Q: What does r2SCAN+rVV10 give for the (0001) surface of SiAsTe3 (space group R-3) (ending in 3 Te over Si)?
A: The surface energy is 0.16 J/m².

Task: estimate the r2SCAN result for the (10-10) surface of Li2CuAs (space group P63/mmc) (ending in half a plane of Cu over Li2As).
Answer: surface energy 0.76 J/m²

Task: estimate the r2SCAN result for the (011) surface of Sr10Al4Si6O (space group Immm) (ending in half a plane of SrO over Si).
Answer: surface energy 0.81 J/m²

Task: estimate the r2SCAN+rVV10 result for a Se₂S(100) slab (space group C2, #5) (terminated by Se over S).
Answer: surface energy 0.18 J/m²

Task: estimate the r2SCAN result for the (001) surface of In2GeS4 (space group Pnma) (ending in S over S).
Answer: surface energy 0.33 J/m²

Q: What does r2SCAN give for a SrCa₃Cu(001) slab (space group P2₁/m, #11) (terminated by Sr over Ca)?
A: The surface energy is 0.38 J/m².

Q: What does r2SCAN+U give for a bismuth nickel manganese oxide(001) slab (space group P2₁/c, #14) (terminated by BiO over O)?
A: The surface energy is 1.16 J/m².

Q: What does r2SCAN+rVV10 give for a LiBa₂N(110) slab (space group P4₂/nmc, #137) (terminated by LiBa over N)?
A: The surface energy is 0.32 J/m².

Q: What does r2SCAN give for a La₆BO₆N₃(010) slab (space group Cmcm, #63) (terminated by 2 O over LaN)?
A: The surface energy is 1.06 J/m².

Task: estimate the r2SCAN result for an Y₂Fe₂Si₂C(20-1) slab (space group C2/m, #12) (terminated by Si over Fe).
Answer: surface energy 1.88 J/m²

Task: estimate the r2SCAN result for a BaGdZn₃GaO₇(10-10) slab (space group P6₃mc, #186) (terminated by half a layer of O over BaGdZn).
Answer: surface energy 1.18 J/m²

Task: estimate the r2SCAN+U result for a V₂SiO₅(001) slab (space group Fddd, #70) (terminated by half a layer of V over 2 O).
Answer: surface energy 1.42 J/m²

Task: estimate the r2SCAN+rVV10 result for a thallium lead iodide(011) slab (space group Cmcm, #63) (terminated by I over I and I).
Answer: surface energy 0.21 J/m²

Q: What does r2SCAN+rVV10 give for a K₃OCl(100) slab (space group Pnma, #62) (terminated by 2 K over Cl) (remark: The ionisation energy lies outside the usual range, so it may be wrong)?
A: The surface energy is 0.35 J/m².

Task: estimate the r2SCAN+rVV10 result for a GST124(110) slab (space group Pbam, #55) (terminated by Sb over 2 Te).
Answer: surface energy 0.20 J/m²

Task: estimate the r2SCAN result for a benitoite-type BaSi₄O₉(11-22) slab (terminated by O over 2 O, SiO, O, O and Si).
Answer: surface energy 1.06 J/m²